When a C interstitial in Ga2GeNi3 (space group P2_12_12_1, no. 19) is calculated with r²SCAN, the C–host binding energy for a single guest atom is -3.23 eV, the volume change on inserting one C atom is 15.8 Å^3 and the Δμ_tot of the cell upon incorporation of a single C atom is 0.00 μB.

When GdNbO28Sn2V8 (space group P-1, no. 2) is calculated with r²SCAN, the K_0 is 18 GPa.

When ThNiRhGa2 (space group P4/nmm) is calculated with r²SCAN, the magnetic moment is 0.00 μB/atom.

We ran HSE on Li12Cu5MgAl15Se7S25 (space group P1) and found that its calculated minimum direct band gap is 3.97 eV and its calculated E_g^SOC is 3.95 eV.

As measured, LaO9P3 (amorphous) has a density of 3.26 g/cm³ (melt-quenched glass). When LaO9P3 (space group C222_1, no. 20) is calculated with r²SCAN, the density is 3.42 g/cc, the energy above the lowest-energy combination of other phases is -10 meV per atom and the cohesion energy is 5.78 eV/atom.

When the (130) BeCo2Mo2Si surface (space group Cmcm, no. 63) is calculated with r²SCAN (remark: on (130), next to Be, Co and Mo), the adsorption energy ΔE_ads of N2 dissociated into neighboring fragments, calculated with r2SCAN is -3.16 eV.

We ran r²SCAN on the (111) AlCo surface (space group P2_13, no. 198) and found that its surface energy is 2.23 J m-2.

We ran r²SCAN on CoHf2N4 (space group Fd-3m) and found that its maximum local moment m_max is 2.79 μB, its magnetization is 0.00 T, its absolute spin polarisation at the Fermi level is 0.00 % and its E(lowest non-FM order) − E(FM) is -94 meV per magnetic atom.

When the (100) CoGa5Tm surface (space group P4/mmm, no. 123) (spin-unpolarized) is calculated with r²SCAN, the surface energy is 1.33 J m-2.

When GeMnO12Ti4 (space group Cmmm, no. 65) is calculated with r²SCAN+U, the mean atomic volume is 10.1 Å3/atom.

We ran r²SCAN on the (10-1) monoclinic STa6 surface and found that its surface energy is 2.22 J m-2.

When PTc3 (space group C2/m, no. 12) is calculated with r²SCAN, the energy above the lowest-energy combination of other phases is 30 meV per atom and the DOS at the Fermi level is 0.56 per eV per atom.

When Al5C20N4PSi18 (space group P1, no. 1) is calculated with HSEsol, the calculated bandgap is 2.44 eV.

We ran RPBE on the (0001) InNTi2 MAX phase surface (slab: large) and found that its CO adsorption energy (RPBE) is -2.39 eV.

When Y3GaN (space group Pm-3m) is calculated with r²SCAN+rVV10, the heat of formation is -1.16 eV/atom.

Experiment gives KF·4H2O (P21/c) a formation enthalpy of -418 kcal/mol for KF(H2O)4 (298 K). We ran r²SCAN+rVV10 on KF·4H2O (space group P2_1/c, no. 14) and found that its heat of formation is -1.34 eV/atom.

We ran the study of adsorption in HSE06+D4 (starting from r²SCAN's structures) on the (001) B6C7Ni8Sc5 surface (space group I4/mmm, no. 139) and found that its adsorption energy of hydrogen from HSE06 with the D4 dispersion correction is -0.28 eV, its HSE06-D4 adsorption energy of CO is -0.88 eV and its HSE06-D4 adsorption energy of H relative to that of CO is 0.60 eV.

We ran r²SCAN+rVV10 on the (551) surface of Ra2RuH6 (space group Fm-3m) and found that its surface energy is 0.69 J m-2.

When OPb (phase not stated) is measured, the density is 9.21 g/cm³ and the cohesive energy is 661.5 kJ/mol, or 3.428 eV per atom (298.15 K, atomisation enthalpy at 298 K). When OPb (space group I4/mmm, no. 139) is calculated with r²SCAN, the density is 6.54 g/cc, the energy above the lowest-energy combination of other phases is 28 meV per atom and the cohesion energy is 4.02 eV/atom.

When BCsNiPd14S2 (space group P1, no. 1) is calculated with r²SCAN, the density is 8.64 g/cc, the energy above the lowest-energy combination of other phases is 73 meV per atom, the cohesion energy is 4.16 eV/atom and the DOS at the Fermi level is 0.78 per eV per atom.

We ran HSEsol on Be7Cu16PbSi7SrTe32 (space group P-42m, no. 111) and found that its mean atomic volume is 25.6 Å3/atom.

We ran r²SCAN+U on Rb8Mo3O12(AsO4) (space group P-1) and found that its heat of formation is -2.05 eV/atom.

We ran r²SCAN+rVV10 on Al16In14Sb32SnTc (space group P-42m, no. 111) (remark: the magnetic order is undecided) and found that its maximum local moment m_max is 0.59 μB, its magnetization is 0.01 T and its E(lowest non-FM order) − E(FM) is -1 meV per magnetic atom.

We ran r²SCAN on Hf5N3Sc (space group C2/m, no. 12) and found that its r²SCAN ΔE_ads(F) is -3.02 eV.

When the (11-20) Al2Fe4Ta surface (space group R-3m, no. 166) is calculated with r²SCAN, the E_vac − E_F is 4.66 eV.

When the (210) B2 RuTi surface is calculated with r²SCAN, the surface energy is 3.05 J m-2.

We ran r²SCAN+rVV10 on BaSe3 (space group P-42_1m, no. 113) and found that its magnetic moment is 0.00 μB/atom.

We ran r²SCAN on AsGe8Sb3Te4Zr8 (space group Pm, no. 6) and found that its density is 7.37 g/cc, its energy above the lowest-energy combination of other phases is 24 meV per atom, its cohesion energy is 4.78 eV/atom and its DOS at the Fermi level is 0.25 per eV per atom.

As measured, TiO2 (I41/amd) has a band gap of 3.2 eV (anatase, bulk). We ran HSE on anatase TiO2 (space group I41/amd) and found that its calculated bandgap is 3.62 eV.

When ClLaLiO5TiY (space group P4/nmm, no. 129) is calculated with r²SCAN+rVV10, the shear modulus is 47 GPa and the E-modulus is 123 GPa.

When LiScTe2 (space group P-3m1, no. 164) is calculated with r²SCAN, the K_0 is 37 GPa.

When the (111) InPdSn surface (space group Cmce, no. 64) is calculated with r²SCAN, the E_vac − E_F is 4.30 eV.